Simulation summary

* a-In-Zn-O (cation ratio In:Zn = 2:1), O atom (bonded to 3 In and 1 Zn; 3.61 Å from the defect) at an O vacancy holding two H (charge 0; as two H on metals; the missing O was bonded to 1 In and 2 Zn; nearest metals Zn at 2.0 Å, In at 2.1 Å, Zn at 2.3 Å, In at 3.4 Å and In at 3.4 Å): DFT-r2SCAN (remark: such values missed their lab check; a learned potential made the glass; the sign means little, as η is near 1) quadrupole coupling C_Q of ¹⁷O 0.40 MHz, field-gradient asymmetry η 0.92
* non-crystalline HfO₂ carrying 6.7 fluorine atoms per nm² of surface, N atom (bonded to H and 2 Si, and to Hf of the surface) of intact adsorbed SiMe3(NHSiMe3), surface concentration Γ = 0.84 nm⁻²: r2SCAN ΔSCF on r2SCAN+rVV10 geometries (remark: its lab check passed, but had no case like this; one small patch, and a learned potential made the glass; the surface is metastable, as it has a lower form) core-level N 1s binding energy (from the vacuum level of the adsorbate-free surface, calibrated to one measured line) 404.03 eV
* the reaction cyclo[C(CH2CO)CHCHCHCH]* → cyclo[C(CH2)CHCHCHCH]* + CO* on Ir(100): r2SCAN+rVV10//rev-vdW-DF2 (remark: not checked against measurements) reaction energy (each species adsorbed separately) -1.09 eV
* zirconium (Zr) in P6₃/mmc, substitutional vanadium impurity: PBEsol on r2SCAN geometries (remark: not checked against measurements) solution energy (against bulk V) 1.09 eV
* H/Si(110) (H-capped everywhere but the reacting site), band of the Si-H stretch of SiH bonded to three Si (the lower in wavenumber of 2 such; one mode per cell) at the reacting site after the step H2O(g) → OH* + H* (at two bonded surface atoms (bare Si and bare Si)), cell covering 1.3 square nanometres: DFT-PBEsol (remark: not checked against measurements; the product may have lower forms; rough, from few k-points) infrared intensity (per cell, summed over both in-plane directions) 240 km/mol
* hydroxylated hexagonal La₂O₃(0001) at a coverage of 10.0 OH per nm², reaction OH* + phenol → OPh* + H2O (surface group's replacement), cell cross-section 1.20 nm² parallel to the surface: transition-state theory on rev-vdW-DF2//r2SCAN+rVV10 (remark: not checked against measurements; a barrierless path may exist; a higher saddle may lie on the way; the product isn't quite the equation's; the products lie above the transition state; the saddle covers only a later part of the step) log10 of the rate constant of crossing the barrier in s⁻¹ (from an intermediate, 100 °C) 11.3, log10 of the rate constant of crossing the barrier in s⁻¹ (from an intermediate, 200 °C) 11.5, log10 of the rate constant of crossing the barrier in s⁻¹ (from an intermediate, 300 °C) 11.6, log10 of the rate constant of crossing the barrier in s⁻¹ (from an intermediate, 400 °C) 11.7
* TiSi2 in Cmcm, interstitial Cl, most stable site, Cl next to 4 Si and 3 Ti, host Si displaced off the lattice sites: DFT-r2SCAN shortest Cl-Si distance 2.12 Å, shortest Cl-Ti distance 2.28 Å, distance of Cl from the nearest ideal Si site (a vacated one) 1.09 Å
* amorphous phase of In-Ga-Zn-O with 5:1:6 cation stoichiometry, O atom (bonded to 1 Ga and 2 Zn; 3.04 Å from the defect) at interstitial H (charge +1; as a hydroxyl; nearest metals In at 2.6 Å, Zn at 2.7 Å, In at 2.8 Å, In at 2.8 Å and Ga at 2.9 Å): LAK on r2SCAN geometries (remark: such values missed their lab check; a learned potential made the glass) quadrupole coupling C_Q of ¹⁷O 3.04 MHz